Calculated properties

| Formula | Symmetry | System | Method | Remark | Result |
|---|---|---|---|---|---|
| Cu2O | Pn-3m | complex formed by a nitrogen-on-oxygen substitution and a nitrogen-on-oxygen substitution (N_O–N_O), charge -1, D2d symmetry, local vibrational mode: the 2nd highest of 3, 2-fold degenerate | r2SCAN | its lab check passed, but had no case like this; a nearby empty level may soften the modes too much | harmonic frequency ω 698 1/cm; wavenumber ν̃ in the harmonic approximation from the smaller displacement set of the XC functional comparison 701 1/cm; harmonic wavenumber ν̃ with both of the defect's nitrogen-14 atoms replaced by nitrogen-15 680 1/cm |
| Q³ α-cristobalite SiO2(101) surface (4.9 SiOH nm⁻²) | - | band of the antisymmetric C-H stretch of CH3 bonded to N (the highest in wavenumber of 3 such; one mode per cell) at the reacting site after the step O-H* + Mo(NtBu)2(NMe2)2 → O-Mo(NtBu)2(NMe2)* + HNMe2, simulation cell of 1.6 nm² | r²SCAN+rVV10 | such values missed their lab check in r2SCAN+rVV10; the product may have lower forms | harmonic frequency ω 3118 1/cm; 0→1 transition wavenumber (Morse oscillator estimate) 2982 1/cm; harmonic band position after H → D exchange 2308 1/cm |
| monoclinic HfO2 | P21/c | C on O's site next to Ti on Hf's site, charge +4, at a 3-fold site of O, C1 symmetry, local vibrational mode: the 2nd highest of 3, mainly a stretch of O-C | PBEsol at r²SCAN's lattice | its lab check passed, but had no case like this | harmonic frequency ω 1141 1/cm |
| gaseous ZrOBr2 | - | name: dibromooxozirconium | ωB97X-D3(BJ) | - | harmonic wave number ν̃ of vibration 1 of 6 in order of increasing energy 27 1/cm; harmonic wave number ν̃ of vibration 2 of 6 in order of increasing energy 72 1/cm; harmonic wave number ν̃ of vibration 3 of 6 in order of increasing energy 176 1/cm; harmonic wave number ν̃ of vibration 4 of 6 in order of increasing energy 250 1/cm; harmonic wave number ν̃ of vibration 5 of 6 in order of increasing energy 348 1/cm; harmonic wave number ν̃ of vibration 6 of 6 in order of increasing energy 1012 1/cm |
| beta-Si3N4 | - | magnesium-on-silicon substitution (Mg_Si), charge -1, Cs symmetry, local vibrational mode: the 2nd highest of 3, mostly of atoms other than the defect's Mg | r2SCAN | - | harmonic frequency ω 1195 1/cm |
| OH/H-terminated Si(100)-(2×1) (one of each per dimer, all OH on the same side of the dimer row) | - | band of the bend of SiH bonded to three Si (2 modes per cell) at the reacting site before the step O-H* + HfCl4 → O-HfCl3* + HCl, simulation cell of 1.2 nm² | r²SCAN+rVV10 | - | ω_harm (intensity-weighted mean) 616 1/cm; harmonic band position after H → D exchange 457 1/cm |
| zinc-blende GaAs | F-43m | silicon-on-gallium substitution (Si_Ga), charge +1, Td symmetry, local vibrational mode: the only one, 3-fold degenerate | RPBE at r²SCAN's lattice | - | harmonic mode frequency ω (64-site supercell, Brillouin zone sampled at one point) 386 1/cm |
| bare AlN(10-10) | - | band of the antisymmetric Si-C stretch of CH3 bonded to Si (mixed with the rock of CH3 bonded to Si; one mode per cell) at the reacting site after the step SiMe3(NMe2) → SiMe3* + NMe2*, 0.9 nm² cell | PBEsol | the product may have lower forms | harmonic frequency ω 686 1/cm |
| gaseous MoO2I⁻ | - | triplet, anion of: iododioxomolybdenum | ωB97X-D3(BJ) | - | harmonic wave number ν̃ of vibration 1 of 6 in order of increasing energy 116 1/cm; harmonic wave number ν̃ of vibration 2 of 6 in order of increasing energy 118 1/cm; harmonic wave number ν̃ of vibration 3 of 6 in order of increasing energy 179 1/cm; harmonic wave number ν̃ of vibration 4 of 6 in order of increasing energy 321 1/cm; harmonic wave number ν̃ of vibration 5 of 6 in order of increasing energy 917 1/cm; harmonic wave number ν̃ of vibration 6 of 6 in order of increasing energy 988 1/cm |
| α-Al2O3 | R-3c | vacancy of O next to interstitial H, charge -1, C1 symmetry, local vibrational mode: the highest of 3, mainly a stretch of Al-H | r2SCAN | rough, as the stretch pulls hard on its neighbours | harmonic frequency ω 2245 1/cm; harmonic frequency with the defect's H replaced by D 1609 1/cm |
| ordered Hf0.5Zr0.5O2 | Pc | interstitial nitrogen atom (N_i), polar orthorhombic phase, Hf and Zr in alternate (001) planes, charge +1, C1 symmetry, local vibrational mode: the only one | RPBE at r²SCAN's lattice | its lab check passed, but had no case like this | harmonic frequency ω 990 1/cm |
| hydroxylated MgO(111), with 13.1 bridging OH per nm² | - | band of the O-H stretch of hydrogen-bonded OH bonded to three Mg (2 modes per cell) at the reacting site after the step O-H* + MoO2Cl2 → O-MoO2Cl* + HCl, simulation cell of 0.9 nm² | r²SCAN+rVV10 | such values missed their lab check in r2SCAN+rVV10; the product may have lower forms | ω_harm (intensity-weighted mean) 3765 1/cm; harmonic band position after H → D exchange 2742 1/cm |
| monoclinic ZrO2 | P21/c | complex formed by a carbon-on-oxygen substitution and an interstitial hydrogen atom (C_O–H_i), charge +3, at a 3-fold site of O, C1 symmetry, local vibrational mode: the 5th highest of 5, mainly a stretch of O-C | r2SCAN | its lab check passed, but had no case like this | harmonic frequency ω 869 1/cm; harmonic frequency with the defect's H replaced by D 837 1/cm; harmonic wavenumber ν̃ with the defect's carbon-12 atom replaced by carbon-13 850 1/cm; ¹⁸O-labelled mode wavenumber in the harmonic approximation (label replacing one ¹⁶O at 1.46 Å from the C of the defect) 856 1/cm |
| H/4H-SiC(0001) (1 ML, Si on-top sites) | - | band of the antisymmetric C-H stretch of CH3 bonded to Si (6 modes per cell) at the reacting site after the step Si-H* + SiMe3(NMe2) → Si-SiMe3* + HNMe2, simulation cell of 1.0 nm² | rev-vdW-DF2 | the product may have lower forms | ω_harm (intensity-weighted mean) 3011 1/cm |
| monoclinic Ga2O3 | - | complex formed by a carbon-on-oxygen substitution and a carbon-on-oxygen substitution (C_O–C_O), charge -2, at a 3-fold site of O, Ci but nearly C2h symmetry, local vibrational mode: the 2nd highest of 3, shared by the defect's C and C | HSE06 at r²SCAN's lattice | its lab check passed, but had no case like this; may lie within the host's longitudinal optical band | harmonic frequency ω 859 1/cm |
| OH/H-terminated Ge(100)-(2×1) (one of each per dimer, all OH on the same side of the dimer row) | - | band of the antisymmetric C-H stretch of CH3 bonded to Si (6 modes per cell) at the reacting site after the step O-H* + SiMe3(NMe2) → O-SiMe3* + HNMe2, simulation cell of 1.3 nm² | r²SCAN+rVV10 | the product may have lower forms | ω_harm (intensity-weighted mean) 3095 1/cm; 0→1 transition wavenumber (Morse oscillator estimate) 2967 1/cm; harmonic band position after H → D exchange 2288 1/cm |
| hydroxylated (111) surface of bixbyite In2O3 with a bridging OH density of 3.4 nm⁻² | - | band of the O-H stretch of OH bonded to three In (one mode per cell) at the reacting site after the step O-H* + MoO2Cl2 → O-MoO2Cl* + HCl, simulation cell of 1.8 nm² | PBEsol | such values missed their lab check in r2SCAN+rVV10; noisy force constants; the product may have lower forms | harmonic frequency ω 3680 1/cm |
| gaseous NiCl2 | - | name: nickel dichloride | ωB97X-D3(BJ) | - | harmonic wave number ν̃ of vibration 1 of 4 in order of increasing energy 77 1/cm; harmonic wave number ν̃ of vibration 2 of 4 in order of increasing energy 79 1/cm; harmonic wave number ν̃ of vibration 3 of 4 in order of increasing energy 359 1/cm; harmonic wave number ν̃ of vibration 4 of 4 in order of increasing energy 522 1/cm |
| zinc-blende ZnS(110) with 1 ML of H2S (one per surface Zn), one-third dissociated into SH and H | - | band of the rock of SH2 bonded to Zn (mixed with the bend of SH bonded to Zn; the lower in wavenumber of 2 such; 3 modes per cell), simulation cell of 1.2 nm² | rev-vdW-DF2 | - | ω_harm (intensity-weighted mean) 592 1/cm |
| rhombohedral LaAlO3 | R-3c | complex formed by an oxygen monovacancy and an interstitial hydrogen atom (V_O–H_i), charge +1, C2 symmetry, local vibrational mode: the 2nd highest of 3 | HSE06 at r²SCAN's lattice | the H fills the vacancy | harmonic mode frequency ω (80-site supercell, Brillouin zone sampled at one point) 1040 1/cm |